DFT results

tetragonal Ra₃PbO₅ in No. 140 was studied in r2SCAN, where its mass loss as O₂ in the first decomposition step equals 1.7 %.

Within HSE06, pyrochlore Lu₂V₂O₇ is found to have a theoretical energy gap of 2.07 eV.

NaPrMn2O6 in Imm2 was studied in r2SCAN, where its maximum altermagnetic spin splitting equals 0.21 eV, its average altermagnetic (AM) splitting of opposite-spin bands equals 0.030 eV and its energy gain of the most stable altermagnetic configuration over the lowest non-altermagnetic one equals 5.1 meV per magnetic atom.

monoclinic Ba₂CoNbO₆ in No. 12 was studied in r²SCAN+U, where its heat of formation equals -2.75 eV per atom.